Computed values

formula, space group, theory, volumetric mass density [g cm⁻³], average distance from each atom to its closest neighbor [Å], unit cell dimension a [Å], c-axis length [Å], average distance from the Co site to its 2 nearest neighbors [Å]
Rh4Co2In2BC, I4/mmm, r²SCAN, 9.915, 2.150, 5.795, 7.800, 1.950